| formula | system | method | remark | ΔE$_{ads}$ relative to the clean surface (positive = weaker adsorption) [eV] |
|---|---|---|---|---|
| N2 adsorbed on Ir(111) precovered with 1.9 (Cp) per nm² | 1.61 nm² cell | r²SCAN+rVV10//rev-vdW-DF2 | the same calculation in rev-vdW-DF2 missed its lab check on clean surfaces; the layer has a lower arrangement that the search missed; the clean surface's cell may differ in width | 0.01 |